First-principles data

formula; functional; remark; result
crystalline Pd/a-Al2O3, interfacial oxygen 2 nm⁻²; DFT (r2SCAN); "a learned potential made the glass; this method failed its lab check"; eWF 6.096 eV
I4/mmm CaO2(001) on P21/m TiS3(001); r²SCAN+rVV10; -; "ideal work of separation 0.40 J/m2; minimum distance across the interface d_min 3.00 Å; interfacial dipole energy 0.11 eV"
rhombohedral Pt2Te3 (0001) deposited on D88 Ti5Si3 (10-10); r²SCAN+rVV10; -; "ideal work of separation 1.99 J/m2; minimum distance across the interface d_min 2.61 Å; contact potential difference Φ(Pt2Te3) − Φ(Ti5Si3) 1.02 eV"
largely disordered Ta3Ba/a-Al2O3, interfacial oxygen 7 nm⁻²; r²SCAN with HSE06 band edges; "a learned potential made the glass; doubtful"; Φ_Bp 5.171 eV